First-principles data

YbAl2Ge2 [P-3m1]
functional: r2SCAN+SOC
ΔEf: -0.50 eV per atom

Pt5Cu7 [C2/m]
functional: BEEF-vdW
remark: doubtful: it includes the strain energy of another functional's geometry
ΔEf: -0.10 eV per atom